First-principles data

Q: What does GGA-PBEsol give for the point defect Mo(Al) in CsCl-type AlIr (1 out of 16)?
A: The substitutional energy is 3.8 eV.

Task: estimate the LDA result for Hg substituting for In (site 1 of 2) in Cu2ZnIn2S5 (P1) (1 in 8) (remark: doubtful: it includes the strain energy of another functional's geometry).
Answer: substitutional energy 1.3 eV

Task: estimate the BEEF-vdW result for the point defect Hg(Ga) (next to 4 As) in Al3Ga3P4As2 (P-4m2) (1 out of 12) (remark: doubtful: it includes the strain energy of another functional's geometry).
Answer: substitutional energy 2.0 eV

Q: What does WC give for the point defect Cl(I) (site 1 of 2) in Tl2ScKI6 (R3) (1 out of 18) (remark: doubtful: it includes the strain energy of another functional's geometry)?
A: The substitutional energy is -0.9 eV.

Task: estimate the r²SCAN result for the point defect Cd(La) in T′-CuLa2O4 (I4/mmm) (1 out of 10).
Answer: substitutional energy 8.5 eV

Q: What does HSE give for the point defect Nb(Zr) in In2Cu2Pd2TiZr (P-4m2) (1 out of 4)?
A: The substitutional energy is 1.3 eV.

Q: What does r²SCAN give for the point defect P(O) in AgBO2 (I-42d) (1 out of 16)?
A: The substitutional energy is 3.7 eV.

Q: What does r²SCAN give for Bi substituting for Ru in Ru2Al3 (I4/mmm) (1 in 10)?
A: The substitutional energy is 4.7 eV.

Q: What does r²SCAN give for the point defect Sn(Sb) in Rh5Sr2Sb4 (Fmmm) (1 out of 12)?
A: The substitutional energy is 0.0 eV.

Task: estimate the r²SCAN result for Al substituting for In in InGaSb2 (Pmc21) (1 in 8).
Answer: substitutional energy -0.1 eV

Q: What does rMS-RPBEl give for the point defect Pb(Ga) in Sr3Ga3Ge2TaO14 (P321) (1 out of 6) (remark: doubtful: it includes the strain energy of another functional's geometry)?
A: The substitutional energy is 3.6 eV.

Q: What does LDA give for As substituting for Al in MgAl2O4 (Cmcm) (1 in 20) (remark: doubtful: it includes the strain energy of another functional's geometry)?
A: The substitutional energy is 7.1 eV.

Task: estimate the r²SCAN result for the point defect S(P) in SnCdPAs (P1) (1 out of 10) (remark: doubtful).
Answer: substitutional energy 0.0 eV

Task: estimate the GGA-PBEsol result for the point defect Ga(Sn) (site 5 of 7) in BiSn7Ni6 (Pm) (1 out of 14).
Answer: substitutional energy 0.1 eV

Q: What does r²SCAN give for the point defect Bi(Sn) in SnSb11 (P3m1) (1 out of 4)?
A: The substitutional energy is -0.1 eV.

Task: estimate the r2SCAN+SOC result for Na substituting for Ca in CaYSe2 (P4/mmm) (1 in 8) (remark: doubtful: it includes the strain energy of another functional's geometry).
Answer: substitutional energy 0.6 eV

Task: estimate the GGA-PBEsol result for the point defect Al(Ge) in Rh5Sr2Ge4 (Fmmm) (1 out of 12).
Answer: substitutional energy -0.1 eV

Task: estimate the r2SCAN+D3(BJ) result for the point defect Sb(S) in InHS (P-1) (1 out of 8).
Answer: substitutional energy 2.6 eV

Task: estimate the GGA-PBEsol result for As substituting for Ge in ZrNiGe (P4/nmm) (1 in 8).
Answer: substitutional energy -0.5 eV

Task: estimate the r2SCAN+SOC result for the point defect Ag(Mo) in Mo2C (P-31m) (1 out of 18) (remark: doubtful: it includes the strain energy of another functional's geometry).
Answer: substitutional energy 2.4 eV

Task: estimate the r2SCAN+D3(BJ) result for the point defect S(Cl) in rhombohedral YOCl (1 out of 8).
Answer: substitutional energy 3.4 eV

Task: estimate the vdW-DF result for the point defect Zn(Co) in CuCo4Nb (F-43m) (1 out of 16) (remark: doubtful: it includes the strain energy of another functional's geometry).
Answer: substitutional energy -0.1 eV

Q: What does PET-OMAD-S (machine-learned potential) give for I substituting for Br (site 1 of 2) in Ag2SnGeBr6 (R3) (1 in 18)?
A: The substitutional energy is 0.3 eV.

Q: What does HSE give for the point defect Cd(Mg) (next to 4 Pt and 4 Rh) in Pt2RhMg3 (P-3m1) (1 out of 24)?
A: The substitutional energy is 1.0 eV.

Task: estimate the PET-OMat-S (machine-learned potential) result for the point defect Y(La) in Co2RhLa6 (P-31m) (1 out of 18).
Answer: substitutional energy 0.1 eV

Task: estimate the r2SCAN+D3(BJ)-ATM result for the point defect Al(In) (site 4 of 4) in In6P5As (Pmm2) (1 out of 12) (remark: doubtful: it includes the strain energy of another functional's geometry).
Answer: substitutional energy -0.6 eV

Q: What does r²SCAN give for Ni substituting for Nb in AlB2-type NbB2 (P6/mmm) (1 in 8) (remark: doubtful)?
A: The substitutional energy is 2.3 eV.

Q: What does PET-OMAD-S (machine-learned potential) give for the point defect In(Hg) (site 2 of 2) in Zn4Hg3CdTe8 (Pmm2) (1 out of 6)?
A: The substitutional energy is -0.2 eV.

Q: What does GGA-PBEsol give for the point defect P(S) (2-fold site) in a sheet of Sn2S3 (1 out of 18)?
A: The substitutional energy is 1.6 eV.

Q: What does r2SCAN+D4 give for the point defect Ba(K) in KBrF4 (I4/mcm) (1 out of 4)?
A: The substitutional energy is -2.8 eV.

Task: estimate the MACE-MPA-0+D3(BJ) (machine-learned potential) result for the point defect I(Cl) (site 2 of 2) in InClBr2 (P1) (1 out of 8).
Answer: substitutional energy 0.7 eV

Task: estimate the r²SCAN result for the point defect La(Ti) in TiS3 (P21/m) (1 out of 8) (remark: doubtful: it includes the strain energy of another functional's geometry).
Answer: substitutional energy -0.3 eV